DFT results

Task: estimate the r²SCAN result for Hf11Sn2N10 (#187).
Answer: K_0 211 GPa

Task: estimate the r²SCAN result for Hf10Ge6N (#162) (spin polarisation off).
Answer: V/N 17.6 A^3/atom

Task: estimate the the study of a defect (r2SCAN, against HSE06's band edges) result for a H interstitial in wurtzite aluminum antimonide (#186).
Answer: defect formation energy for a midgap Fermi level, minimized over the allowed atomic chemical potentials 1.70 eV

Q: What does r²SCAN give for a single copper impurity atom in HfVSi2 (#55)?
A: The enthalpy of solution of Cu is -0.06 eV, the E_sol(Cu) at the solubility limit is 0.23 eV, the lattice volume change per dissolved copper atom is -3.2 Å3 and the enthalpy of solution at saturation relative to that from the pure element is 0.28 eV.

Task: estimate the HSE06+D3 result for chalcopyrite InGaP2.
Answer: V/N 22.1 A^3/atom

As measured, LuIr (Pm-3m) has a formation enthalpy of -171 kJ/mol (298 K, high temperature calorimetry).
Task: estimate the r²SCAN result for B2 LuIr (#221).
Answer: E_f -0.99 eV atom⁻¹

Task: estimate the r2SCAN+rVV10 result for Ta2W2O11 (#5).
Answer: volumetric mass density 6.86 g/cc and cohesive energy of the solid 6.94 eV atom⁻¹

Q: What does r²SCAN give for Mn2Fe6GeAs7 (Pm)?
A: The volumetric mass density is 7.40 g/cc, the ΔE vs. competing phases is 66 meV/atom and the electronic density of states at the Fermi level N(E_F) is 0.44 per eV per atom.

Q: What does r²SCAN give for Ta8C6N3 (#162)?
A: The volumetric mass density is 13.39 g/cc, the ΔE vs. competing phases is 62 meV/atom, the cohesive energy of the solid is 8.06 eV atom⁻¹ and the electronic density of states at the Fermi level N(E_F) is 0.20 per eV per atom.

Q: What does r²SCAN give for CeZr2N4 (#62)?
A: The V/N is 13.3 A^3/atom.

Q: What does r2SCAN+rVV10 give for Cd2Sb4SiBr8 (P3m1)?
A: The magnetic moment is 0.00 Bohr magnetons per atom.

Q: What does GGA-PBEsol give for Sr2ThIr8PbGe6Si2 (#123)?
A: The elastic shear modulus is 77 GPa and the elastic modulus is 193 GPa.